| Compound | Method | Hirshfeld charge on the less positive Ge at the reaction site in the product [e] | Hirshfeld charge on the more positive Ge at the reaction site in the product [e] |
|---|---|---|---|
| gas-phase insertion pathway from GeCl₄ + GeH₂ to GeH₂ClGeCl₃ | ωB97X-D3(BJ) | 0.29 | 0.32 |